Simulation summary

Formula	Symmetry	System	Functional	Remark	Highest phonon wavenumber at q = 0 (without LO–TO splitting) [cm^-1]	experiment
ZnHgSeTe	R3m	+1% uniaxial strain along [11-20]	Stillinger-Weber (force field)	without LO-TO splitting	290	-
GeGaSbSe4	I-4m2	-	MACE-MPA-0 (machine-learned potential)	without LO-TO splitting	149	-
Al3CuLa	I4mm	-	SevenNet-0 (machine-learned potential)	without LO-TO splitting	294	-
cubic LaAlO3	Pm-3m	+4.5% biaxial strain in the (111) plane	DFT (PBE)	without LO-TO splitting	579	-
PbMgSSe	R3m	-	DFT-LDA	without LO-TO splitting	241	-
CuTi	P63/mmc	-	DFT (PBE)	without LO-TO splitting	309	-
cassiterite (tin(IV) oxide)	-	-	DFT (PBEsol)	without LO-TO splitting	733	highest zone-centre phonon 776 cm⁻¹ (rutile, B2g Raman)
YMg2CSb	P4/mmm	-	PET-OMAD-S (machine-learned potential)	without LO-TO splitting	519	-
NbScCa2O6	I4/m	-	SevenNet-l3i5 (machine-learned potential)	without LO-TO splitting	802	-
SnSi3	P-4m2	-1.5% biaxial strain in the (001) plane	PET-OMat-S (machine-learned potential)	without LO-TO splitting	456	-
GaIn2PSb2	Imm2	+1.8% shear strain between [100] and [001]	PET-OMat-S (machine-learned potential)	without LO-TO splitting	287	-
NiLuP	F-43m	-	PBE+U	without LO-TO splitting	230	-